DFT results

barium indium tantalate (Fm-3m), (100)-oriented surface by r²SCAN (remark: from the mean of two faces 2.0 eV apart) => semilocal EA 0.39 eV, IE (semilocal DFT) 5.22 eV
samarium sesquitelluride (Pnma), (013)-oriented surface by r²SCAN+rVV10 (remark: about 1.0 eV more on a face of like energy; 4f levels left out) => semilocal EA 4.44 eV, IE (semilocal DFT) 4.58 eV
ZnCuAgSiTe4 (I-4), (102)-oriented surface by r²SCAN+rVV10 (remark: about 0.4 eV less on a face of like energy) => semilocal EA 4.23 eV, IE (semilocal DFT) 4.84 eV
Zn4MgTe5 (P3m1), (10-10)-oriented surface by r²SCAN => semilocal EA 3.74 eV, IE (semilocal DFT) 5.48 eV
Ga2LiNaSi4O12 (C2), (100)-oriented surface by r²SCAN+rVV10 (remark: a learned potential puts a cut that couldn't be used 0.23 J/m² lower) => semilocal EA 2.61 eV, IE (semilocal DFT) 7.98 eV
lithium hexafluoroplatinate(IV) (P4_2/mnm), (101)-oriented surface by r²SCAN+rVV10 (remark: about 1.2 eV more on a face of like energy) => semilocal EA 4.66 eV, IE (semilocal DFT) 7.76 eV
bismuth oxytelluride (I4/mmm), (112)-oriented surface by r²SCAN+rVV10 => semilocal EA 4.28 eV, IE (semilocal DFT) 4.44 eV
strontium silicofluoride (R-3m), (11-20)-oriented surface by r²SCAN+rVV10 => semilocal EA 0.91 eV, IE (semilocal DFT) 9.62 eV
CdCu2GeTe2S2 (C2), (100)-oriented surface by r²SCAN+rVV10 => semilocal EA 4.25 eV, IE (semilocal DFT) 4.69 eV
Mo3WSe8 (P-6m2), (0001)-oriented surface by r²SCAN+rVV10 => semilocal EA 4.19 eV, IE (semilocal DFT) 5.14 eV
orthorhombic zinc tin nitride (Pna2_1), (120)-oriented surface by r²SCAN => semilocal EA 4.99 eV, IE (semilocal DFT) 5.51 eV
Ba3SeO6 (R-3), (11-20)-oriented surface by r²SCAN (remark: about 1.2 eV less on a face of like energy) => semilocal EA 1.84 eV, IE (semilocal DFT) 5.47 eV
TaIrO4 (I4_1md), (100)-oriented surface by r²SCAN+rVV10 => semilocal EA 4.41 eV, IE (semilocal DFT) 5.81 eV
Zn2BeO3 (Imm2), (100) surface by r²SCAN+rVV10 => semilocal EA 3.88 eV, IE (semilocal DFT) 6.16 eV
RhNaCs2F6 (Fm-3m), (111)-oriented surface by r²SCAN+rVV10 (remark: about 1.7 eV more on a face of like energy) => semilocal EA 1.67 eV, IE (semilocal DFT) 4.21 eV
Sn6GeO8 (F-43m), (110)-oriented surface by r²SCAN+rVV10 => semilocal EA 3.47 eV, IE (semilocal DFT) 5.12 eV